Calculated properties

| crystal | space group | functional | high-frequency relative permittivity | refr. index | birefringence Δn | sub-bandgap reflectance | electronic contribution to the polarizability [Å³ per formula unit] |
|---|---|---|---|---|---|---|---|
| orthorhombic Ni$_3$Rb$_2$S$_4$ | Fmmm | HSE06 | 5.03 | 2.24 | 0.434 | 0.147 | 27.5 |